DFT results

At the r2SCAN+D3(BJ) level, intermetallic K$_2$RbBi (Fm$\bar{3}$m) (remark: doubtful: it includes the strain energy of another functional's geometry) shows a mixing enthalpy with respect to Fm$\bar{3}$m Rb$_3$Bi and Fm$\bar{3}$m K$_3$Bi of -24.62 meV/atom.

At the GGA-PBE level, cubic Bi1 K1 Rb2 (F-43m) (remark: doubtful: the cell and its end members may not have kept one structure) shows a mixing enthalpy with respect to Fm$\bar{3}$m Rb$_3$Bi and Fm$\bar{3}$m K$_3$Bi of -6.009 meV/atom.